Computed values

Task: estimate the SevenNet-l3i5 (machine-learned potential) result for TiSnCa2O6 (space group Pmm2).
Answer: formation energy from the elements -2.59 eV atom⁻¹

Task: estimate the LAK result for Ge2SeTe (space group P4/mmm).
Answer: formation energy from the elements 0.09 eV atom⁻¹

Q: What does MACE-MPA-0+D3(BJ) (machine-learned potential) give for Ga2TeSe (space group P3m1)?
A: The formation energy from the elements is -0.45 eV atom⁻¹.

Task: estimate the r²SCAN result for Sc2GaN3 (space group P-6m2) (P3m1 order with 33% unlike pairs).
Answer: formation energy from the elements -1.46 eV atom⁻¹